Calculated properties

AgRhSc$_{2}$ in P4/mmm | r²SCAN | ⟨q$_{Bader}$⟩(Sc): 1.57 e | ⟨q$_{Bader}$⟩(Rh): -1.79 e | ⟨q$_{Bader}$⟩(Ag): -1.35 e